Task: estimate the rev-vdW-DF2//r2SCAN+rVV10 result for MoCl5 adsorbed on a full inhibitor layer of (dimethylamino)trimethylsilane (bound by SiMe3(NMe2) → SiC3H9* + C2H6N*; 1.1 per nm²) on Ru(0001) with O adatoms occupying 25% of the hcp hollow sites in a (2×2) array (1.76 nm² supercell) (remark: not checked against measurements; the inhibitors move aside, over an unknown barrier).
Answer: molecular adsorption energy (negative if bound) -3.52 eV

Q: What does ωB97M-V//r2SCAN+rVV10 give for HfCl4 adsorbed on non-crystalline HfO2 with an areal fluorine density of 6.7 atoms nm⁻² (1.19 nm² supercell) (remark: not checked against measurements; includes a rearrangement of the surface; one patch of a glass that a learned potential made; the slab has a lower form)?
A: The molecular adsorption energy (negative if bound) is -2.06 eV.

Task: estimate the rev-vdW-DF2//r2SCAN+rVV10 result for W(CO)6 adsorbed on a full inhibitor layer of (dimethylamino)trimethylsilane (bound by SiMe3(NMe2) → SiC5H14N* + ½ H2; 2.0 per nm²) on clean W(110) (1.48 nm² supercell) (remark: not checked against measurements).
Answer: molecular adsorption energy (negative if bound) -0.38 eV

Task: estimate the r2SCAN+rVV10 result for tricarbonyl(trimethylenemethane)ruthenium adsorbed on a full inhibitor layer of butyl(dimethylamino)dimethylsilane (bound by SiMe2(nBu)(NMe2) → SiC8H20N* + ½ H2; 1.3 per nm²) on clean Cu(111) (1.48 nm² supercell) (remark: not checked against measurements).
Answer: molecular adsorption energy (negative if bound) -0.72 eV

Task: estimate the optB88-vdW//r2SCAN+rVV10 result for MoCl5 adsorbed on a full inhibitor layer of (dimethylamino)dimethyl(3,3,3-trifluoropropyl)silane (bound by SiMe2(C2H4CF3)(NMe2) + H* → SiC5H10F3* + C2H7N; 2.1 per nm²) on OH-terminated amorphous SiO2 (4.1 OH nm⁻²) (1.45 nm² supercell) (remark: not checked against measurements; one patch of a glass that a learned potential made; the slab has a lower form).
Answer: molecular adsorption energy (negative if bound) -0.81 eV

Q: What does optB88-vdW//r2SCAN+rVV10 give for MoCl5 adsorbed on a full inhibitor layer of benzaldehyde (bound by benzaldehyde → benzaldehyde*; 2.2 per nm²), less one molecule per cell, on clean TiN(100) surface (1.78 nm² supercell) (remark: not checked against measurements; its electronic state is in doubt; the inhibitors move aside, over an unknown barrier)?
A: The molecular adsorption energy (negative if bound) is -5.25 eV.

Q: What does r2SCAN+rVV10 give for Mo(CO)6 adsorbed on a full inhibitor layer of iodoethane (bound by EtI → C2H5* + I*; 2.6 per nm²) on clean Mo(110) (1.54 nm² supercell) (remark: not checked against measurements; it binds more strongly between the inhibitors; the inhibitors move aside, over an unknown barrier)?
A: The molecular adsorption energy (negative if bound) is -0.56 eV.

Q: What does rev-vdW-DF2//r2SCAN+rVV10 give for MoOF4 adsorbed on a full inhibitor layer of acetic acid (bound by AcOH + OH* → C2H3O2* + H2O; 5.4 per nm²) on OH-terminated amorphous Al2O3 (7.2 OH nm⁻²) (1.11 nm² supercell) (remark: not checked against measurements; one patch of a glass that a learned potential made; the reference layer relaxed to a lower form; the slab has a lower form)?
A: The molecular adsorption energy (negative if bound) is -0.98 eV.